DFT results

1. gas-phase NH$_{3}$⁺ formation via e⁻ + Pt(CO)$_{3}$(NH$_{3}$) → Pt(CO)$_{3}$ + NH$_{3}$⁺ + 2e⁻: B2GP-PLYP-D3(BJ)//ωB97X-D3(BJ) (remark: not checked against measurements) 0 K thermochemical limit for the reaction 10.33 eV
2. clean (0001) surface of ruthenium, band of the C-H stretch of CH3 bonded to N (the 5th highest in wavenumber of 5 such; one mode per cell) at the reacting site after the step Hf(NMe2)4 → Hf(NMe2)3* + NMe2*, 1.0 nm² cell: rev-vdW-DF2 (remark: the product may have lower forms) bond length averaged over the stretching bonds 1.121 angstrom